Calculated properties

PtDyAs in P63/mmc by r²SCAN → mean on-site interatomic force constant (IFC) for Dy 87 N/m, mean on-site interatomic force constant (IFC) for Pt 124 N/m, mean on-site interatomic force constant (IFC) for As 158 N/m
Bi2La4O9 in P1, p-type carriers by r2SCAN with spin–orbit coupling → (PF/τ)_max (300 K) 7.2 ×10¹⁰ W/(m K² s), (PF/τ)_max (600 K) 11 ×10¹⁰ W/(m K² s), (PF/τ)_max (900 K) 13 ×10¹⁰ W/(m K² s)
K2Fe2O9As2 in Pnma by r2SCAN+U and HSE06 → highest polar LO phonon frequency 947 cm-1
Ca2Nb2O7 in Fd-3m, electrons by HSE06 with spin–orbit coupling → (PF/τ)_max (300 K) 6.1 ×10¹⁰ W/(m K² s), (PF/τ)_max (600 K) 17 ×10¹⁰ W/(m K² s), (PF/τ)_max (900 K) 27 ×10¹⁰ W/(m K² s)
Ca3Rh8B6 in Fmmm by r2SCAN with spin–orbit coupling (remark: The undoped crystal's own electrons and holes change the coefficient by 10 μV/K or more up to 10²¹ per cm³ at 300 K, up to 10²¹ at 600 K and up to 10²¹ at 900 K, and the second set's often at heavier doping and lower temperature too. Those values, of which some even have their sign reversed, hang on the overlap, and on giving electrons and holes the same relaxation time. r2SCAN can close a real gap) → thermoelectric power of the undoped crystal at 300 K 0 μV/K, thermoelectric power of the undoped crystal at 600 K -1 μV/K, thermoelectric power of the undoped crystal at 900 K -1 μV/K
ZnCa2Sb2 in Cmc21 by r2SCAN and r2SCAN+rVV10 → total (electronic + ionic) dielectric constant 18
LaAs2 in P21/c by r2SCAN+rVV10 → slope of ω(P) for the highest-energy phonon 2.7 cm-1/GPa, Grüneisen parameter of the highest-frequency mode 0.79, minimum phonon Gruneisen parameter with a low-frequency cutoff of 50 cm-1 0.0, elastic bulk modulus 68 GPa
ZnCd2Hg2Te5 in I-4m2 by HSE06 with spin–orbit coupling → σa/τ (undoped, 300 K) 7.4e-06 ×10¹⁸ per Ω m s, σa/τ (undoped, 600 K) 0.0077 ×10¹⁸ per Ω m s, σa/τ (undoped, 900 K) 0.099 ×10¹⁸ per Ω m s, σcc/τ at zero doping and T = 300 K 6.5e-06 ×10¹⁸ per Ω m s, σcc/τ at zero doping and T = 600 K 0.0068 ×10¹⁸ per Ω m s, σcc/τ at zero doping and T = 900 K 0.085 ×10¹⁸ per Ω m s
YLu7O12 in I212121 by r²SCAN → elastic modulus c11 245 GPa, elastic modulus c12 120 GPa, elastic modulus c13 120 GPa, elastic modulus c22 244 GPa, elastic modulus c23 120 GPa, elastic modulus c33 246 GPa
Ca2VO3(AsO4) in Cm by r²SCAN → heat capacity per unit mass at constant volume and 298 K 0.639 kJ/(kg K)
CaMg2As2 in P-3m1 by HSE06 with spin–orbit coupling → thermoelectric power of the undoped crystal at 900 K -321 μV/K
ZnSb2O4 in P42/mbc by r²SCAN → thermal pressure slope ∂Pth/∂T along a at 300 K 1.6 MPa/K, thermal pressure coefficient along the b axis at 300 K 1.6 MPa/K, thermal pressure slope ∂Pth/∂T along c at 300 K 1.1 MPa/K